With GGA-PBE, we obtain for MnP-type chromium monophosphide (Pnma, orthorhombic) (+0.75% biaxial strain in the (001) plane) a D(E) averaged from about 0.2 eV below to about 0.2 eV above E_F of 0.807 states/eV per atom.
With r²SCAN, we obtain for rutile vanadium dioxide a D(E) averaged from about 0.2 eV below to about 0.2 eV above E_F of 0.865 states/eV per atom.
Calculations on rock-salt lanthanum monotelluride with WC yield a D(E) averaged from about 0.2 eV below to about 0.2 eV above E_F of 0.645 states/eV per atom and a Fermi-surface average of v_F of 7.027 10⁵ m/s.
Calculations on B1 hafnium mononitride with DFT-LDA yield a D(E) averaged from about 0.2 eV below to about 0.2 eV above E_F of 0.301 states/eV per atom and a Fermi-surface average of v_F of 11.00 10⁵ m/s.